Simulation summary

[r²SCAN+rVV10] Al₂SiO₅ with an amorphous structure, one Kr atom (remark: not checked against measurements; a learned potential made the glass; in some cells counted from a lower form of the glass): solution energy at the lowest site (from the free gas, negative if bound, median over 5 cells) = 0.52 eV, solution energy at the lowest site with zero-point energy (from the free gas, negative if bound, median over 5 cells) = 0.54 eV
[r²SCAN+rVV10] amorphous TiSi2O6, one Xe atom (remark: not checked against measurements; a learned potential made the glass; in some cells counted from a lower form of the glass): solution energy at the lowest site (from the free gas, negative if bound, median over 5 cells) = -0.25 eV, solution energy at the lowest site with zero-point energy (from the free gas, negative if bound, median over 5 cells) = -0.24 eV
[rev-vdW-DF2 on r²SCAN+rVV10 geometries] GeSe with an amorphous structure, one H2O molecule (remark: not checked against measurements; a learned potential made the glass): solution energy at the lowest site (from the free gas, negative if bound, median over 5 cells) = -0.46 eV
[r²SCAN on r²SCAN+rVV10 geometries] amorphous In2O3, one H2O molecule (remark: not checked against measurements; a learned potential made the glass; for the intact gas, which may also react with the glass; in some cells the energy may include a settling of the glass, or a lower site may be missing): solution energy at the lowest site (from the free gas, negative if bound, median over 5 cells) = 0.13 eV